DFT results

A neutral Vac$_{O}$ center in hexagonal La$_{2}$O$_{3}$ (space group P6/mmm) (cell size N$_{atoms}$ = 30) was studied in WC (remark: doubtful: the moment doesn't fit the electron count, so bands are partly filled on this k-mesh), where its net magnetic moment of the simulation cell (spin only) equals 0.973 μ_B and its largest single-site spin moment (m$_{max}$) equals 0.195 μ_B.
A Si$_{As}$ center in AlAs (1 in every 27 substituted) was studied in DFT-r2SCAN (remark: doubtful), where its net magnetic moment of the simulation cell (spin only) equals 0.247 μ_B and its largest single-site spin moment (m$_{max}$) equals 0.031 μ_B.